We ran r2SCAN on HSE06 geometries on Pt_Al in aluminum nitride (charge -2, spin 1/2, about C1 symmetry, nucleus: N with 3 Al at 1.80 to 1.84 Å and 1 Pt at 2.06 Å, 2.06 Å from the atom with the most spin) (remark: in a test radical the isotropic part was over 25% off the all-electron value) and found that its isotropic ¹⁴N hfcc is 2.07 MHz and its dipolar hyperfine coupling T of ¹⁴N (A∥ = A_iso + 2T) is 4.69 MHz.